DFT results

## cristobalite-type BAsO4 in I-4, (100) surface, 4.6 Å film
PBE+D3(BJ) results
E_vac − E_CBM: 3.63 eV

## Ge₄Si₃Sn in R3m, No. 160
DFT (LDA) results
cell parameter a: 3.984 Å
lattice parameter c: 39.21 Å

## SiTi, (100)-cut slab, thickness ≈ 10 Å
DFT (PBEsol) results
electron work function: 3.01 eV

## Al2InGaP4 in P-42m
DFT (PBE) results
cell volume per atom: 22.1 Å^3/atom

## GaTiTaO6 in P42nm, neutral Ga-on-Ti antisite, 36-atom cell
DFT (PBE) results
average outward displacement of the defect's nearest neighbors: 0.034 Å
maximum change in position of a host atom: 0.056 Å

## ThGe2 in Cmmm, (100) surface, 4.0 Å film
r2SCAN+D3(BJ)-ATM results
remark: doubtful: it includes the strain energy of another functional's geometry
E_surf: 1.24 J m⁻²

## BaO₆SrTi₂ in I4mm, No. 107, neutral barium vacancy (V_Ba), relative to the pure elements, supercell of 40 atoms
optB88-vdW results
remark: doubtful: it includes the strain energy of another functional's geometry
energy of formation: 9.36 eV

## BeCl₂ in P3̄m1, No. 164, two-dimensional crystal, 3-layer stack
hybrid DFT (HSE06) results
E_vac − E_CBM: 1.19 eV

## Al₂C₃Cs₃Nb(101̄0) in P6̄2m, No. 189, 16.1 Å slab
DFT (PBE) results
remark: doubtful: the cells may differ in a second way, such as a distortion that only some of them made, so their differences needn't come from the stated change
E_surf: 0.00 J m⁻²

## GeSi₁₁ in P3m1, No. 156, neutral silicon vacancy (V_Si) (site 9 of 11), supercell of 36 atoms, under silicon-rich conditions
rVV10 results
remark: doubtful: it includes the strain energy of another functional's geometry
energy of formation: 3.33 eV

## Ge₁₃Si₂Sn in P3m1, No. 156, neutral tin vacancy (V_Sn), calculated in a cell of 64 atoms
DFT (PBE) results
remark: doubtful: the moment doesn't fit the electron count, so bands are partly filled on this k-mesh
theoretical energy of the lowest unoccupied state relative to the highest occupied state: 0.000 eV

## Na₂O₃Si in Cm, No. 8, neutral oxygen vacancy (V_O) (4-fold site), relative to the pure elements, supercell of 36 atoms
DFT (r2SCAN) results
energy of formation: 6.18 eV

## Ga2AlAs3 in Cm, neutral Li interstitial, under -1% of biaxial strain in the (001) plane, 30-atom cell, from the pure elements
DFT (r2SCAN) results
remark: doubtful: it includes the strain energy of another functional's geometry
energy of formation: 0.64 eV

## Si₂SrZn₂ in Imm2, No. 44
MACE-MPA-0 (machine-learned potential) results
formation energy from the elements: -0.24 eV atom⁻¹

## InO₃Sc in R3c, No. 161, neutral copper in an interstitial position (Cuᵢ), relative to the pure elements, supercell of 40 atoms
DFT (r2SCAN) results
energy of formation: 4.26 eV

## MgRh2O4 in I41/amd, Cr substituting for Rh, 1 in 8
DFT (PBEsol) results
total magnetization of the cell: 3 μ_B
highest spin moment of any atom: 2.764 μ_B